Calculated properties

DFT (r2SCAN) predicts that Cl substituting for Al at the coincidence interface of Al-terminated θ-CuAl2(001) with Ti(0001) (Γ = 1/1.08 atoms/nm², 3:15 interface supercell, twisted by 15°, Ti lattice strained 0.1% and -3.6%) (remark: not checked against measurements; an idealized interface, with no sites tried inside the Ti; the partner has distorted; the host has moments that may be an artifact; the interface was relaxed in a higher electronic state; the conductor would break within itself first) has a free-surface segregation energy from a substitutional site in bulk CuAl2 (negative if bound) (solute on the Ti fracture surface) of -4.03 eV. DFT (r2SCAN) predicts that S substituting for Cu at the coincidence interface of Al-terminated θ-CuAl2(001) with TiN(001) (Γ = 1/0.72 atoms/nm², 1:4 interface supercell, twisted by 0°, TiN lattice strained 0.3% and 0.3%) (remark: not checked against measurements; an idealized interface, with no sites tried inside the TiN) has a bulk-to-surface segregation energy (substitutional in CuAl2 to the TiN fracture face, negative when the surface is preferred) of -0.97 eV.